Simulation summary

[r²SCAN] calcium tin sulfide (Ca5SnS6) [C2/m], 300 K: cubic-to-harmonic force ratio in percent at classical thermal displacements = 18, percentage of the inverse lifetime of heat-carrying phonons due to four-phonon collisions = 14
[r2SCAN+rVV10] tin fluoride (SnF4) [I4/mmm], 600 K: cubic-to-harmonic force ratio in percent at classical thermal displacements = 26, percentage of the inverse lifetime of heat-carrying phonons due to four-phonon collisions = 24, percent of lattice heat conduction due to interband phonon tunneling = 17
[r²SCAN] copper magnesium vanadium oxide (CuMg2V2O8) [P21/c], 600 K: cubic-to-harmonic force ratio in percent at classical thermal displacements = 22, percentage of the inverse lifetime of heat-carrying phonons due to four-phonon collisions = 11, percent of lattice heat conduction due to interband phonon tunneling = 23
[r2SCAN+U] Mg2NbMoO6 [R3], at 600 K: cubic-to-harmonic force ratio in percent at classical thermal displacements = 22, percentage of the inverse lifetime of heat-carrying phonons due to four-phonon collisions = 11, percent of lattice heat conduction due to interband phonon tunneling = 16
[r²SCAN] Li2BaMg(PO4)2 [P-3], at 600 K: cubic-to-harmonic force ratio in percent at classical thermal displacements = 20, percentage of the inverse lifetime of heat-carrying phonons due to four-phonon collisions = 17, percent of lattice heat conduction due to interband phonon tunneling = 32
[r²SCAN] RhAsP [P21/c], 600 K: cubic-to-harmonic force ratio in percent at classical thermal displacements = 17, percentage of the inverse lifetime of heat-carrying phonons due to four-phonon collisions = 5, percent of lattice heat conduction due to interband phonon tunneling = 1
[r²SCAN] LaAgOSe [P4/nmm], 300 K: cubic-to-harmonic force ratio in percent at classical thermal displacements = 18, percentage of the inverse lifetime of heat-carrying phonons due to four-phonon collisions = 14, percent of lattice heat conduction due to interband phonon tunneling = 9
[r2SCAN+rVV10] barium gallium tin phosphide (Ba2GaSnP) [P21/m], 300 K: cubic-to-harmonic force ratio in percent at classical thermal displacements = 21, percentage of the inverse lifetime of heat-carrying phonons due to four-phonon collisions = 12, percent of lattice heat conduction due to interband phonon tunneling = 3